Ir (Fm-3m), kink in the step along [1-10] on the (110) surface, unreconstructed, from the vicinal (10 11 -2) surface with kinks 10.8 Å apart and terraces 10.1 Å wide by DFT (PBEsol) -> E_kink(unrelaxed) − E_kink(relaxed) 96 meV, additional missing neighbours per kink compared with the unkinked step (within 3.25 Å) 1
an extra Fe atom in organosilicate glass (SiCOH) with CH2 as a quarter of its bridges, charge +2, Fermi level at mid-gap, mean over cells' lowest sites by DD-PBE0 on r2SCAN geometries (remark: not checked against measurements; the glass is a bond-switching model) -> solution energy relative to an isolated Fe atom -0.37 eV
NH2-functionalized (101) face of α-cristobalite SiO2 (4.9 groups/nm²), band of the Si-N stretch of NH2 bonded to Si (mixed with the motion of the slab's own bonds; 7 modes per cell) at the reacting site before the step N-H* + HfCl4 → N-HfCl3* + HCl, 1.6 nm² cell by r2SCAN+rVV10 (remark: not checked against measurements; one of several forms of this termination) -> integrated IR absorption intensity per cell, polarised along the surface normal 260 km/mol
the reaction WCl5(g) + 5 SiH(CH3)3(g) → W(s) + 5 SiCl(CH3)3(g) + 5/2 H2(g) by ωB97M(2) with measured sublimation enthalpies (remark: the same calculation in ωB97M-V missed its lab check) -> ΔH_rxn(298 K) -4.94 eV
clean TiN(100) surface, Se atom (bonded to 2 H, and to Ti of the surface) of intact adsorbed H2Se, coverage 0.86 per nm² by PBEsol ΔSCF on r2SCAN+rVV10 geometries (remark: not checked against measurements) -> EB(Se 3d5/2) + Φ(adsorbate-free surface) − EB(Se 3d5/2 of Se bonded to 2 H in gas-phase H2Se) -2.74 eV
amorphous multicomponent oxide with In, Ga and Zn cations in a mole ratio of 1:2:1, O atom (bonded to 2 In and 2 Ga; 3.06 Å from the defect) at interstitial H (charge +1; as a hydroxyl; nearest metals Ga at 2.5 Å, Ga at 2.5 Å, Zn at 2.9 Å, In at 3.0 Å and In at 4.0 Å) by LAK on r2SCAN geometries (remark: such values missed their lab check; a learned potential made the glass; includes a lasting rearrangement of the glass) -> ¹⁷O QCC (C_Q) -2.64 MHz
amorphous In-Zn oxide (In:Zn = 2:1), O atom (bonded to 3 In and 1 Zn; to 4 In without the defect; 3.33 Å from the defect) at an O vacancy holding one H (charge -1; as H on metal; the missing O was bonded to 3 In; nearest metals In at 1.9 Å, In at 2.0 Å, In at 2.7 Å, Zn at 3.0 Å and Zn at 3.1 Å) by r2SCAN meta-GGA (remark: such values missed their lab check; a learned potential made the glass; it may ionize in a larger cell; metals trap two of the electrons, and in HSE06 such forms are almost never as stable as charge +1) -> ¹⁷O QCC (C_Q) 2.83 MHz, EFG asymmetry parameter η 0.56
amorphous In-Ga-Zn oxide (In:Ga:Zn = 1:1:2), O atom (bonded to 1 In and 3 Zn; 3.27 Å from the defect) at interstitial H (charge +1; as a hydroxyl; nearest metals Zn at 2.4 Å, Zn at 2.6 Å, Zn at 2.8 Å, Ga at 2.9 Å and In at 3.0 Å) by HSE06 on r2SCAN geometries (remark: such values missed their lab check; a learned potential made the glass; includes a lasting rearrangement of the glass) -> ¹⁷O QCC (C_Q) -1.14 MHz
restructured C54 TiSi2(001) with 5.1 I nm⁻² adsorbed on the initially bare surface, reaction 1/2 I2(g) → I(surface), 1.57 nm² cell by r2SCAN+rVV10 (remark: not checked against measurements; a rebuilt layer, which a real surface needn't reach) -> average ΔE of reaction over the coverage range from zero to the present coverage -2.09 eV, incremental reaction energy, averaged from 3.8 per nm² up to this coverage -2.22 eV
zirconium disilicide (Cmcm), vacancy-mediated copper diffusion, on Zr's site, paired with a vacancy of Zr, axes c < a < b by RPBE on r2SCAN geometries (remark: not checked against measurements; activation energies built on it missed their lab check) -> migration energy along [100] 3.07 eV, upper-bound migration barrier for diffusion in the (010) plane 3.37 eV, upper bound on the migration barrier for three-dimensional diffusion 5.06 eV, highest saddle-point energy for solute jumps, relative to the most stable solute–vacancy pair 3.07 eV
Cd substituting for Ti at the (11-21)[1-100] symmetric tilt grain boundary in hcp Ti, one Cd atom per 0.25 nm² of boundary, pulled along its normal at 0 K with the lateral lattice held, 36-site bicrystal 5.1 Å across at its narrowest with boundaries 13 Å apart, strain counted from the clean bicrystal's length, tension positive by RPBE (remark: a lower structure of the boundary may exist; the cell's two boundaries interact; the boundary hardly binds this guest, so it's unlikely to reach this coverage) -> normal traction at 13.5% strain 10.0 GPa
hydroxylated m-HfO2(-111) slab with 2.3 singly coordinated and 2.3 bridge-bonded OH groups per nm² of surface, C atom (bonded to N and 3 C) of intact adsorbed tBuNH2, coverage 0.76 per nm² by r2SCAN on r2SCAN+rVV10 geometries -> Bader charge on C in the ground state 0.38 e, final-state Bader charge of C, including the core-hole charge -0.72 e, number of electrons gained by the adsorbate on core-hole formation from Bader analysis, which overestimates the charge transfer 0.12